Simulation summary

## CsKNiC4N4 [C2/c], neutral K vacancy, 44-atom cell
r2SCAN results
mean outward relaxation of the nearest neighbours around the defect: 0.134 Å
largest host-atom relaxation distance: 0.327 Å

## trigonal AlCo₄W [P-3m1, #164]
HSE06 results
calculated Eg: 0.00 eV

## Cu₇Ag, thin (100)-oriented layer, t ≈ 7 Å, outermost Ag atoms replaced with Ni
HSE06 results
calculated Eg: 0.00 eV

## UWB4 [Cmmm], Sr substituting for U, 1 in 4
SevenNet-l3i5 (machine-learned potential) results
energy of substitution: 1.94 eV

## MgZnO2 [Cmmm], F substituting for O (site 3 of 4), 1 in 12
AM05 results
remark: doubtful: it includes the strain energy of another functional's geometry
energy of substitution: 1.04 eV

## hexagonal Ni₃Pt₃Mo [P6₃/m, #176], neutral point defect V_Mo, 28-atom supercell
PBEsol results
electronic density of states near the Fermi level (within about 0.4 eV): 1.297 states/eV per atom

## monoclinic WMo₂La₃N₆ [C2/m, #12]
r2SCAN results
Mo–neighbour distance averaged over the 4 closest atoms: 2.029 Å
W–neighbour distance averaged over the 4 closest atoms: 2.002 Å

## tetragonal Pt₈Mo(100) slab [I4/mmm, #139], d_slab = 8.3 Å
LDA results
remark: doubtful: it includes the strain energy of another functional's geometry
specific surface energy: 2.70 J m⁻²